C11H7Cl2NS (P21) | r2SCAN+rVV10 shifted to the HSE06 gap | threshold energy for direct absorption of 1 per micrometer: 4.40 eV | calculated absorption onset energy minus bandgap: 0.11 eV | threshold energy for direct absorption of 10 per micrometer: 4.40 eV | linear absorption coefficient (direct transitions, 589 nm): 0.00 per μm | ideal solar cell efficiency for a 0.5 μm thick absorber with direct absorption only: 0.0 %
Na4SrCl6 (Cmcm) | r²SCAN | E(VB) − E(VB−1): 0.00 eV